First-principles data

With r2SCAN, we obtain for monoclinic Co2IrNi2 (No. 12) a volume dependence of the magnetic moment, ∂ln m/∂ln V of 0.66 and a B of 237 GPa.
With r2SCAN+U, we obtain for monoclinic Co3F12K2Sc (No. 12) a ΔH_f of -2.89 eV/atom.
Calculations on trigonal Cu3Ni2Sc4 (No. 164) with r2SCAN (remark: metallic, and in good metals electrons carry most of the heat) yield a B/G of 3.39, a speed of longitudinal sound waves of 4.93 km s⁻¹, a shear sound velocity of 2.27 km s⁻¹, an average sound velocity of 2.55 km s⁻¹, a θ_Debye of 303 K and an amorphous limit of the lattice thermal conductivity of 0.84 W/mK.
With r2SCAN+rVV10, we obtain for monoclinic CaGe3Se4 (No. 6) an average volume of calcium atoms by Bader partitioning of 13.7 Å3, an average volume of germanium atoms by Bader partitioning of 19.6 Å3 and an average volume of selenium atoms by Bader partitioning of 30.1 Å3.